When the (010) face of YBiO4 (space group C2/c) (11.0 Å slab) is calculated with DFT (r2SCAN), the electron affinity is 5.92 eV.
When NbZn2Ga (space group P4/mmm) is calculated with DFT (r2SCAN), the density of states within about 0.4 eV of the Fermi level is 0.211 states/eV per atom.